InAl3As4 in P-43m, cubic, Ba_{In} center, ordered structure, atoms exchanged with the bulk elements
functional: HSE06
remark: not checked against measurements
defect formation energy at mid-gap: 1.31 eV
stable charge state q at midgap E_F: -1 e
E_f(q = +2, E_F = E_VBM): 1.06 eV
E_f(q = +1, E_F = E_VBM): 1.13 eV
E_f(q = 0, E_F = E_VBM): 1.53 eV
E_f(q = -1, E_F = E_VBM): 2.39 eV

reaction of SiH2I2 with H2O2 to form SiH2IOOH and HI in the gas phase
functional: transition-state theory with Eckart tunneling on ωB97M-V//ωB97X-D3(BJ)
remark: this method missed its lab check on rates; part of the path wasn't followed, so the barrier may be higher
log10 k_HPL at 100 °C (k in cm³/molecule/s): -22.2
log10 k_HPL at 200 °C (k in cm³/molecule/s): -20.5
log10 k_HPL at 300 °C (k in cm³/molecule/s): -19.3
log10 k_HPL at 400 °C (k in cm³/molecule/s): -18.5

substitutional hydrogen impurity on a host site 0.7 Å below the stepped (211) face of iridium, H relaxed to one side of the vacancy, including the energy of vacancy formation
functional: RPBE on rescaled rev-vdW-DF2 geometries
remark: the same calculation in rev-vdW-DF2 missed its lab check on pure metals; metastable, as the impurity lies lower away from the site
substitutional formation energy of H on the Ir site relative to ½ H2(g) and bulk Ir: 0.90 eV
impurity segregation energy, E(this site) − E(same site type 4.6 Å deep): -1.01 eV

acid hydrolysis of the Al–N bond in the AlN cluster model Al(OH)F(H2O)-NHAl(OH)2(H2O) by aqueous H3O⁺, 3 additional explicit water molecules, 1 M etchant, hydrolysis
functional: LC-ωPBE-D3(BJ)/SMD//B3LYP-D4
remark: this method missed its lab check; the change with temperature is unreliable; the metal has fewer neighbors than in many solids, so may react far more easily than its film; the metal may hold too few waters; ωB97M-V's barriers on metals are below measured ones; forms with a further bridge, which can be much lower, were left out
decadic logarithm of the Eyring–Polanyi rate per bond in s⁻¹ at 80 °C with etchant at 1 mol dm⁻³: 1.7
decadic logarithm of the Eyring–Polanyi rate per bond in s⁻¹ at 160 °C with etchant at 1 mol dm⁻³: 3.7

HfZrO4 in Pc, Al on Zr's site next to F on O's site, polar orthorhombic phase, Hf and Zr in alternate (001) planes, charge -1, spin 1/2, on the O site with 1 Hf and 2 Zr at a mean 2.11 Å, about C1 symmetry, nucleus: Hf with 7 O at 2.06 to 2.28 Å, 3.57 Å from the atom with the most spin
functional: DD-PBE0 on HSE06 geometries
remark: hardly checked against measurements for such a metal; the isotropic part lacks core polarization
¹⁷⁷Hf isotropic hyperfine parameter a_iso: 9.18 MHz
¹⁷⁷Hf dipolar HFC A_dip (A∥ = A_iso + 2A_dip): 0.40 MHz

wurtzite Al0.75Sc0.25N with Ca on 8.33% of the cation sites and Hf on 8.33% of the cation sites, stress-free, one quasi-random Al28Sc12Hf4Ca4N48 cell, uniform polarization reversal through the layered hexagonal structure
functional: LDA
remark: the same calculation in r2SCAN+rVV10 missed its lab check; real films switch at far lower fields
intrinsic coercive field from the maximum slope of the switching path, forward: 7.0 MV/cm
E_c,int from the path's maximum slope, backward direction: 6.2 MV/cm

rhombohedral bismuth telluride in R-3m, rhombohedral, Ag_{Bi} center
functional: r2SCAN+rVV10 with HSE06 band edges
remark: spin-orbit coupling matters here, and is left out; less sure for a partly filled d or f shell; this method missed its lab check
transition level ε(-/2-) measured from the VBM: 0.05 eV
transition level ε(-/2-) measured down from the CBM: 0.79 eV

free-standing (011) slab of polar orthorhombic (Pca21) HfO2 with 8 cation layers, polar axis ∥ c, O→N substitution on the (+) face and H⁺ added on the (−) face, 1 each per cell (37 Å²)
functional: HSE06 on r2SCAN+rVV10 geometries
remark: not checked against measurements; the bare film is only metastable; sensitive to the arrangement of H
ionization potential change ΔI compared with the bare slab (bulk valence band top to vacuum level, both faces averaged): -0.05 eV

4H-SiC in P63mc, Ga on Si's site next to a vacancy of Si, on the hexagonal site of Si and the quasi-cubic site of Si, net spin 3 μB at charge -2 and 2 μB at charge -3
functional: r²SCAN
remark: the spin is unsure; the pair isn't bound at some charges; such values missed their lab check
emission FWHM at 0 K for hole capture in charge state -3: 0.37 eV

near-interface V_Ga at Al2O3/Ga-terminated GaAs(001), 0.8 Å into the GaAs from interface 1, the upper cation-terminated (001) face of GaAs against Al2O3, at a site bonded to 2 As + 2 O, Fermi level at the VBM of GaAs, against α-Ga
functional: HISS
remark: one site in one model; a hybrid's energy for a metal is a doubtful reference; not checked against measurements
E^f (q = 0): 3.87 eV
E^f (q = -1): 4.02 eV
E^f (q = -2): 5.34 eV
E^f (q = -3): 6.88 eV

gas-phase reaction e + BH2(NiPr2) → BH2 + NiPr2⁺ + 2e with rearrangement of the cation
functional: PBE0-D3(BJ)//ωB97X-D3(BJ)
remark: not checked against measurements
thermochemical threshold E_th(0 K): 10.07 eV

amorphous SiO2 slab bearing 4.1 OH per square nanometer of surface, band of the Si-O stretch of OH bonded to Si (mixed with the motion of the slab's own bonds; Si-O stretch of O bonded to Mo and Si; the lower in wavenumber of 2 such; 5 modes per cell) at the reacting site after the step O-H* + O-MoCl4* → (O)2MoCl3* + HCl (earlier: MoCl5 binds at O-H and loses Cl as HCl), simulation cell of 1.5 nm²
functional: rev-vdW-DF2
remark: not checked against measurements; one small patch, and a learned potential made the glass; another conformer than in r2SCAN+rVV10; the product may have lower forms
IR intensity per cell with the field normal to the surface: 44 km/mol